{"formula": "α-cristobalite SiO2(101) at a single-silanol coverage of 4.9 groups/nm²", "case": "etch step (*O)2Si(OH)2 + HCOOH(g) → (*O)Si(OCHO)(OH)2 + *OH (HCOOH breaking the Si-O back bond; once the site has reacted with 1 H2O), lateral cell size: 1.63 nm²", "xc": "HSE06-D3(BJ)//r2SCAN+rVV10 with a ωB97M-V cluster correction", "remark": "not checked against measurements", "adsorption energy ΔE_ads of the unreacted species (more negative = more strongly bound) [eV]": -0.83, "ΔE_rxn from isolated reactants to product [eV]": 0.02}